First-principles data

Calculations on MgIn₃ [Pm3̄m, no. 221] with r2SCAN meta-GGA (remark: not checked against measurements) yield a total Fermi surface area, summed over both spins of 31.5 Å⁻², a mean Fermi velocity vF of 15.1 ×10⁵ m/s and a N(EF) of 0.326 states/(eV atom). Calculations on a vacancy of Ge in diamond-cubic Ge [Fd-3m] (net spin 2 μB at charge -2 and 1 μB at charge -3) with DD-r²SCAN (remark: the spin is unsure; such values missed their lab check) yield a relaxation energy in charge state -2, from the equilibrium geometry of charge state -3 of 0.04 eV, a mean number of phonons emitted (Huang–Rhys factor) on relaxing in charge state -2 from the charge -3 geometry of 5.5, an energy of the effective phonon mode at charge -2, 1D configuration coordinate for the -2/-3 transition of 8 meV, a relaxation energy in charge state -3, from the equilibrium geometry of charge state -2 of 0.06 eV, a mean number of phonons emitted (Huang–Rhys factor) on relaxing in charge state -3 from the charge -2 geometry of 5.6 and an energy of the effective phonon mode at charge -3, 1D configuration coordinate for the -2/-3 transition of 11 meV. With PBE0-D3(BJ), we obtain for gaseous Hf(OH)3 a μ of 0.01 D, a highest occupied molecular orbital (HOMO) energy of -4.64 eV, a calculated HOMO/LUMO gap, ΔEH-L of 3.21 eV, a vibrational zero-point energy of 96.9 kJ/mol, a S°_298 of 362 J/(mol K) and a strongest infrared absorption peak, harmonic wavenumber of 4022 cm⁻¹. Calculations on a boron-for-antimony substitution in AlSb (charge state -2) with r2SCAN meta-GGA yield a B off-site displacement Δr of 0.00 Å. With ωB97M-V//ωB97X-D3(BJ), we obtain for bond cleavage in gaseous InBr₃⁻ yielding InBr₂⁻ and a neutral Br atom (remark: not checked against measurements) a fragmentation energy at 0 K of 2.23 eV. With r2SCAN meta-GGA, we obtain for C at the coincidence interface of Ru(0001) with N-terminated TiN(111) (one solute atom per 1.01 nm², matched at 16:13 surface cells, rotated by 13.9°, TiN strained by 0.3% and 0.3%) (remark: not checked against measurements; an idealized interface, with no sites tried inside the TiN) an interstitial-solute segregation energy to the TiN fracture surface from bulk ruthenium (negative for favorable segregation) of -0.84 eV. With DFT-LDA, we obtain for MgO in the rock-salt structure with Be occupying 4 of the 16 Mg sites in the cell (one quasi-random cell, (001) film clamped to the lattice of VN, space group P1, pseudocubic axes a ≤ b, single domain at 0 K and fixed strain) (remark: the same calculation in r2SCAN+rVV10 missed its lab check; r2SCAN+rVV10 misses the rise in permittivity seen in real (Be,Mg)O films) an average static permittivity ⟨εs⟩ of 10.2, a static out-of-plane permittivity of 11.7, a static k-value in the a direction of 8.88, a static κ along the b axis of 10.1 and a static k value in the c direction of 11.7. Calculations on oxygen vacancy (V_O) in amorphous indium gallium zinc oxide with In:Ga:Zn = 2:3:1 (avg. over O sites with 1 O–In, 1 O–Ga and 2 O–Zn bonds) with r2SCAN meta-GGA (remark: a learned potential made the glass; not checked against measurements) yield an energy offset from the mean O site, q = +2 of 0.02 eV. With scalar-relativistic r²SCAN, we obtain for the phosphorus–sulfur neutral-atom pair in isolation (classical trajectories on the repulsive branch of the lowest potential curve found, S impinging on stationary P, laboratory impact energy) (remark: not checked against measurements) a stopping cross section due to elastic nuclear collisions at 204 eV of 318 eV Å², a stopping cross section due to elastic nuclear collisions at 611 eV of 513 eV Å², a stopping cross section due to elastic nuclear collisions at 2035 eV of 762 eV Å² and a stopping cross section due to elastic nuclear collisions at 6105 eV of 953 eV Å². With PBEsol on r²SCAN geometries, we obtain for C on O's site (2.2 Å into the monoclinic HfO2(010) from the electrode's outer plane; nearest its centre are C at 0.0 Å, Ti at 2.0 Å and Hf at 2.1 Å) in a stack of monoclinic HfO₂(010) sandwiched between TiN(001) electrodes (remark: atoms' shifts narrowly missed their lab check; one small model of the interface; the stack has a lower, rebuilt form; includes a wider rearrangement of the stack) an initial-state Ti 2p XPS shift produced by the defect at a single atomic site 2.0 Å from its center of -0.05 eV, a defect-induced initial-state Hf 4f binding-energy shift for one atom 2.1 Å from the defect center (lower-valued of 2 site types at that distance) of -0.75 eV, a defect-induced initial-state Hf 4f binding-energy shift for one atom 2.1 Å from the defect center (higher-valued of 2 site types at that distance) of -0.48 eV, an initial-state Hf 4f XPS shift produced by the defect at a single atomic site 2.4 Å from its center of -0.11 eV, an initial-state O 1s XPS shift produced by the defect at a single atomic site 2.6 Å from its center of 0.10 eV and an initial-state O 1s XPS shift produced by the defect at a single atomic site 2.7 Å from its center of -0.87 eV. With r2SCAN meta-GGA, we obtain for regular O atom near the a-HfO₂/a-In₃GaZn₂O₈ interface (2.5 Å into the amorphous In3GaZn2O8 from interface 1, total charge +1, reaction: O-H → H on another O, sought towards the channel's middle) (remark: one path at one site in one model; only H's modes are counted; not checked against measurements) a ΔE_ZPE‡ (forward, H) of -0.132 eV, a zero-point energy correction to the forward activation energy, with deuterium of -0.094 eV, a zero-point energy correction to the reverse barrier for hydrogen of -0.122 eV, a zero-point energy correction to the reverse barrier for deuterium of -0.087 eV, a zero-point vibrational energy (ZPVE) correction to the energy of reaction, with H of -0.010 eV and a ZPE(final state) − ZPE(initial state), D isotope of -0.007 eV. With transition-state theory on ωB97M-V//PBE0-D3(BJ), we obtain for the gas-phase reaction Si(NMe2)3(NiPr2) → SiH(NMe2)3 + iPrN=CMe2 (remark: not checked against measurements) a decadic logarithm of k∞ in s⁻¹ at a temperature of 200 °C of -21.8, a decadic logarithm of k∞ in s⁻¹ at a temperature of 300 °C of -15.8 and a decadic logarithm of k∞ in s⁻¹ at a temperature of 400 °C of -11.5. With HSE06 hybrid DFT, we obtain for the boron-carbon pair (B(C)–Cᵢ) in 4H-SiC [P6₃mc, no. 186] (4H polytype, charge 0, spin 1/2, on the quasi-cubic site of C, about Cs symmetry, nucleus: Si with 3 C at 1.86 to 1.88 Å and 1 B at 1.90 Å, 2.56 Å from the atom with the most spin) (remark: this charge is never the stable one; the isotropic part lacks core polarization) a ²⁹Si principal hyperfine coupling constant (smallest in magnitude) of -133 MHz, a ²⁹Si A-tensor principal component of second-largest magnitude of -134 MHz and a silicon-29 hyperfine interaction along the principal axis of strongest coupling of -173 MHz. Calculations on interstitial N at the coincidence interface of B20 CoSi(001) with O-terminated α-quartz SiO2(0001) (Γ = 1/1.54 atoms/nm², 8:7 interface supercell, twisted by 0°, SiO₂ lattice strained 2.9% and 1.8%) with DFT (PBEsol) (remark: not checked against measurements; an idealized interface, with no sites tried inside the SiO2; the partner has distorted; the host has moments that may be an artifact; the interface was relaxed in a higher electronic state) yield an energy of the solute at its most stable segregation site minus that at an interstitial site in bulk CoSi of -3.51 eV. With DFT (PBEsol), we obtain for Pca2₁ ZrO₂ with Sc on 6.25% and Ta on 6.25% of the cation sites (unstressed, a single quasi-random Zr₂₈Sc₂Ta₂O₆₄ supercell, uniform P reversal in which polar and spacer layers trade places) (remark: not checked against measurements; another path to the same state is lower) an activation barrier for ferroelectric switching of 93.7 meV per formula unit. Calculations on RuO₄* dissociation to RuO₃* + O* on H/Ru(0001) with 7.9 H atoms/nm² (1.02 nm² surface supercell) with harmonic transition-state theory on RPBE//rev-vdW-DF2 (remark: no saddle, as the path falls straight to the products; may be too fast, as any rise to the separated fragments isn't counted) yield a log10 of the reactive sticking coefficient at 300 °C, neglecting site blocking by the layer of 0.0. With r²SCAN+rVV10, we obtain for monoclinic (P21/c) Hf0.25Zr0.75O2 with Gd on 12.5% of the cation sites and compensating vacancies on 3.12% of the O sites (stress-free, one quasi-random Zr21Hf7Gd4O62 cell) an average transverse effective charge Z*T of Gd of 4.00 e, an average transverse effective charge Z*T of Zr of 5.20 e, an average transverse effective charge Z*T of Hf of 5.18 e and an average transverse effective charge Z*T of O of -2.60 e. With ωB97M-V with measured sublimation enthalpies and rev-vdW-DF2's formation energy of the solid, we obtain for the reaction 2 Co(acac)2(g) + 1/2 Si2Cl6(g) + 31/2 H2(g) → Co2Si(s) + 10 C2H4(g) + 3 HCl(g) + 8 H2O(g) (acac: acetylacetonate) (remark: this method missed its lab check) a ΔrH(298 K) of 1.83 eV. Calculations on NbNiAs [Pnma, no. 62] (r2SCAN-optimized geometry with lattice parameters b < a < c) with HSE06 + Boltzmann transport with a constant mean free path (remark: the same calculation in r2SCAN missed its lab check) yield a nH(295 K) from the magnitude of the mean Hall coefficient of 0.301 ×10²² cm⁻³ and a Hall mobility μH at 295 K per nanometer of mean free path of 3.89 cm²/(V s). With r²SCAN+rVV10, we obtain for a Pca2_1 Hf₀.₅Zr₀.₅O₂(001) ferroelectric capacitor with RuAl(110) top and bottom electrodes in short circuit (8 cation planes thick, ordered alloy, CsCl-type RuAl strained to fit the film, abrupt single-domain model, polarization counted from cubic fluorite, planes counted from the interface that the polarization points away from) (remark: not checked against measurements) an average atoms-in-molecules (AIM) charge per cation in cation layer 7 of 2.66 e and an average atoms-in-molecules (AIM) charge per cation in cation layer 8 of 2.34 e. Calculations on the gas-phase reaction RuF5 → RuF4 + F with PBE0-D3(BJ) yield an interatomic distance from ruthenium to the fluorine atom of the leaving ligand in the reactant of 1.827 Å, a total Wiberg-Mayer bond order to the leaving ligand of 0.72, a reciprocal of the compliance constant of the bond that breaks of 465 N/m, a QTAIM charge of the leaving ligand in the reactant of -0.52 e and a bond snapping energy (electronic, unrelaxed fragments) of 370 kJ/mol. With r²SCAN-D4//ωB97X-D3(BJ), we obtain for electron-impact cracking of SiOClBr gas to SiOBr⁺ + Cl + 2e⁻ (remark: not checked against measurements) a thermochemical threshold at 0 K of 13.35 eV. Calculations on HCO* → CH* + O* on the N-terminated ε-TaN(101̄1) surface with rev-vdW-DF2 (remark: this method missed its lab check) yield a barrier height from the adsorbed reactant to the transition state of 1.16 eV. With HSE06 hybrid DFT, we obtain for monoclinic HfO₂, space group P21/c, doped with manganese (3.12% of cation sites) and containing 1.56% compensating oxygen vacancies (unstressed, disorder represented by a single Hf₃₁MnO₆₃ quasirandom cell) an average low-frequency dielectric constant at constant strain of 16.8, a minimum principal value of the static relative permittivity tensor at fixed strain of 14.4, an intermediate principal clamped static permittivity ε^S of 17.4 and a highest principal static relative permittivity at constant strain of 18.6.